Computed values

[r2SCAN] As3La6Se2Te in P-1, no. 2, neutral lanthanum vacancy (V_La) (next to 3 As, 1 Se and 2 Te), supercell of 36 atoms: mean outward shift of the defect site's first shell of neighbours = 0.025 Å, largest shift of a host atom = 0.130 Å